Simulation summary

With HSE06, we obtain for the Sc(Hf)-Y(Hf) complex in monoclinic HfO2 a total magnetization for charge state q = 0 of 0 μ_B and a total magnetization for charge state q = -2 of 0 μ_B.